DFT results

When an O atom (bonded to 2 Ga and 1 Zn; 3.07 Å from the defect) at interstitial H (charge -1; as a hydroxyl; nearest metals Ga at 2.4 Å, Ga at 2.5 Å, Zn at 2.5 Å, Zn at 3.2 Å and In at 3.4 Å) in low-density non-crystalline InGaZnO4 (mass density 4.75 g/cm³) is calculated with DFT (r2SCAN) (remark: not checked against measurements; a learned potential made the glass; metals trap two of the electrons, and in HSE06 such forms are almost never as stable as charge +1; includes a lasting rearrangement of the glass; without the cell's charged background, about 0.2 eV higher per unit of positive charge; with the core hole its sign may differ), the initial-state O 1s binding-energy shift (relative to its element's mean in the defect-free film) is 0.34 eV and the initial-state O 1s binding-energy shift (relative to the same atom without the defect) is 0.14 eV.